Simulation summary

At the r2SCAN+rVV10 level, La3CuGeSe7 (P6_3) shows a K_0 of 58 GPa.

At the DFT (r2SCAN) level, Ti2CBi (R-3m) shows an unscreened free-carrier plasma energy ħω_p of 5.30 eV, a lowest unscreened intraband plasma energy over electric-field directions of 3.05 eV, a lowest plasmon energy of 15.65 eV, a quasi-static Q_LSPR (−ε_1/ε_2) at 633 nm of 0.23, a solar absorptivity of the opaque material of 40 % and a T_lum (film thickness 10 nm) of 27 %.

At the r2SCAN+U level, Li6CuB4O10 (P1) shows a copper site moment of 0.70 Bohr magnetons.

According to hybrid DFT (HSE06), Cs2ZnMnF6 (Fm-3m) has a calculated minimum direct band gap of 5.26 eV.

At the DFT (r2SCAN) level, Ni7AlSb2As2 (I4/mmm) shows a ρλ along the worst axis of 57.1 ×10⁻¹⁶ Ω m².

At the r2SCAN+rVV10 shifted to the HSE06 gap level, WMo2Te4Se2 (P3m1) shows a RI at 589 nm (polarization ⊥ c) of 5.39 and a refractive index n_c at 589 nm of 3.85.

According to DFT (r2SCAN), YNi4Sb2 (P42/mnm) has a zz component of the Y electric-field-gradient tensor in its principal axis system of 2.65 ×10²¹ V/m², an EFG asymmetry (Y) of 0.29, a zz component of the Ni electric-field-gradient tensor in its principal axis system of -1.26 ×10²¹ V/m², an EFG asymmetry (Ni) of 0.30, a magnitude of the Ni quadrupole coupling constant of 4.93 MHz and a maximum nickel nuclear quadrupole resonance (NQR) frequency of 2.50 MHz.

According to r2SCAN+rVV10, Cd2GeBr6 (P-31m) has an electron effective mass for density of states calculations of 0.41 m_e, an effective DOS N_c (T = 300 K) of 6.6e+18 cm⁻³, an E_CB2 − E_CB1 of 0.67 eV, a hole effective mass m_p* of 1.2 m_e, a density-of-states mass m_d* for holes of 1.2 m_e and an effective valence band density of states (300 K) of 3.1e+19 cm⁻³.